Calculated properties

At the revTPSS level, the TaNbO₅ (1 0 0) surface [No. 31] (7.7 Å slab) shows a computed VBM–CBM gap of 2.54 eV.
In experiments on bulk Al2O3 (θ, C2/m), the band gap is 7.4 eV. According to PBE, the theta-alumina (1 0 0) surface (5.8 Å slab) has a computed VBM–CBM gap of 4.15 eV.